Simulation summary

| Compound | Symmetry | System | Method | Result |
|---|---|---|---|---|
| Y-Mg-Tl compound YMgTl | P-62m | - | DFT-r2SCAN | bulk modulus B 60 GPa |
| sodium zinc aluminum sulfide (NaZn2AlS4) | I-4 | - | DFT-r2SCAN | ΔEf -1.1 eV/atom |
| rubidium zinc thallium antimonide (RbZn4TlSb4) | I4 | - | DFT-r2SCAN | ΔEf -0.2 eV/atom |
| RhOCl | Pmmn | orbitals: Cl O Rh | r2SCAN+rVV10 | theoretical minimum vertical gap of the isolated monolayer minus its band gap 0.08 eV; depth of the highest occupied state below the vacuum level in an isolated layer 5.84 eV; vacuum level difference across the freestanding monolayer 0.00 eV; theoretical band gap increase from bulk to freestanding monolayer 0.12 eV; isolated-layer net areal moment density m/A 0 μB per nm² |
| BaCuO2I | Cmcm | - | DFT-HSE06 | mean atomic volume 24 Å³ per atom |
| Ba-Ga-Al compound BaGaAl | P-6m2 | - | DFT-r2SCAN | ΔEf -0.4 eV/atom |
| cesium chromium bromide (Cs2CrBr4) | Cmce | - | DFT-PBE | largest atom-resolved magnetic moment 3.53 Bohr magnetons; saturation magnetisation μ_0M_s 0.17 T; magnetic energy difference ΔE = E_other − EFM (lowest-energy other order) 0.0 meV per magnetic atom |
| KSiF5 | P42nm | - | DFT-PBE | density ρ 1.52 g cm⁻³; energy relative to the most stable decomposition products 25 meV atom⁻¹; cohesive energy (E_coh) 4.73 eV/atom |
| CsZnFeTe3 | Ama2 | - | r2SCAN+rVV10 | ΔEf -0.6 eV/atom |
| barium protactinium titanium oxide (Ba2PaTiO6) | Fm-3m | - | DFT-r2SCAN | density ρ 7.14 g cm⁻³; energy relative to the most stable decomposition products 0 meV atom⁻¹; cohesive energy (E_coh) 6.68 eV/atom |
| barium lanthanum telluride (Ba3LaTe5) | P6_3/mcm | - | DFT-PBE | mean atomic volume 38 Å³ per atom |
| lithium magnesium indium sulfide (LiMg2InS4) | Pmn2_1 | - | r2SCAN+rVV10 | mean atomic volume 23 Å³ per atom |